{"formula": "Cd4ZnS3Se2", "sg": "R3m, #160", "xc": "GGA-PBEsol", "harmonic mean of the directional hole effective masses [m_0]": 0.238}
{"formula": "In3BP4", "sg": "P-43m, #215", "xc": "GGA-PBEsol", "remark": "doubtful", "harmonic mean of the directional hole effective masses [m_0]": 0.462}
{"formula": "TiSiC2", "sg": "P63mc", "xc": "mBJ", "harmonic mean of the directional hole effective masses [m_0]": 0.655}
{"formula": "In8GeSiO16", "sg": "P-1, #2", "xc": "TPSS", "remark": "doubtful", "harmonic mean of the directional hole effective masses [m_0]": 5.541}
{"formula": "Sc2Y2AlN5", "sg": "C2/m, #12", "xc": "r2SCAN meta-GGA", "harmonic mean of the directional hole effective masses [m_0]": 0.419}
{"formula": "pyrophanite (manganese titanate)", "case": "+2% uniaxial strain along [0001], other dimensions held", "xc": "SCAN", "harmonic mean of the directional hole effective masses [m_0]": 2.559, "largest atomic spin magnetic moment [μB]": 4.426, "lab value": "unstrained MnTiO3 (trigonal, R-3): ordered moment = 4.55 μB (for Mn, 4.2 K)"}
{"formula": "LiAgTa2O6", "sg": "R3, #146", "xc": "GGA-PBEsol", "remark": "doubtful", "harmonic mean of the directional hole effective masses [m_0]": 1.837}
{"formula": "BiAlO3", "sg": "R3m, #160", "case": "+1.5% uniaxial strain along [11-20]", "xc": "AM05", "harmonic mean of the directional hole effective masses [m_0]": 1.374}